- PtNi2 in C2/m, no. 12, (0 1 0) facet, 5.5 Å thick layer: r2SCAN magnetic moment 0.72 μB/atom
- CoPt, (10-10) film, about 9 Å thick, with Ni for the outermost Pt: PBEsol magnetic moment 1.12 μB/atom
- MgTbNi in Cmcm, no. 63: PBEsol+SOC magnetic moment 2.01 μB/atom
- Ba2TiMnSe6 in P-3m1: PBEsol (remark: not the ground state) magnetic moment 0.28 μB/atom
- FeSn, (10-11) film, approximately 8 Å thick, with Ge on the outermost Sn sites: PBEsol magnetic moment 1.03 μB/atom
- Pt2Ni2Cu3Ru in I4mm, no. 107: r2SCAN magnetic moment 0.48 μB/atom
- Fe3Pt5Co2 in P2/m, no. 10: BEEF-vdW magnetic moment 1.49 μB/atom
- BaReF6 in R-3m, (11-20) surface, 3.7 Å film: r2SCAN+rVV10 magnetic moment 0.38 μB/atom
- VGaO3 in Cmcm, no. 63, (0 1 0) facet, 12.1 Å thick layer: HSE06 (remark: not the ground state) magnetic moment 0.40 μB/atom
- Cr2MnZnF8 in C2/m, no. 12, (1 0 0) facet, 6.8 Å thick layer: HISS (remark: not the ground state) magnetic moment 1.08 μB/atom
- CoCu2Al3 in P3m1, no. 156, (11-20) facet, 5.4 Å thick layer: HSE06 magnetic moment 0.26 μB/atom
- SrMnRhGe2 in I-4m2, no. 119: r2SCAN magnetic moment 0.57 μB/atom
- Co2Ni in I4/mmm, no. 139: r2SCAN magnetic moment 1.47 μB/atom
- V4SbSe8 in F-43m, no. 216, (0 0 1) facet, 10.2 Å thick layer: PBEsol magnetic moment 0.31 μB/atom
- BaCrS2 in P4/nmm, no. 129, (1 0 0) facet, 6.8 Å thick layer: r2SCAN magnetic moment 1.00 μB/atom
- Fe5PtPdNi3 in Amm2, no. 38, (0 1 0) facet, 3.6 Å thick layer: HSE06 magnetic moment 1.98 μB/atom
- TiTaO4 in P2/c, no. 13, (0 1 0) facet, 5.6 Å thick layer: PBEsol magnetic moment 0.16 μB/atom
- MnFe3CoPd2Ni in C2/m, no. 12: HISS magnetic moment 2.14 μB/atom
- MnPt2Ni9, (0001) film, ~12 Å thick ({111} of the parent cubic lattice): HSE06 magnetic moment 1.06 μB/atom
- Co2PtNi4 in Imm2, no. 44, (1 0 0) facet, 6.3 Å thick layer: r2SCAN magnetic moment 1.09 μB/atom
- ErCoSi2 in Cmcm, no. 63: HISS magnetic moment 0.78 μB/atom
- TiVO4 in Imm2, no. 44: SOGGA magnetic moment 0.16 μB/atom
- Pu2Zn3Pd in R-3m, no. 166: LDA (remark: not the ground state) magnetic moment 1.81 μB/atom
- TmSb in Fm-3m: WC magnetic moment 0.75 μB/atom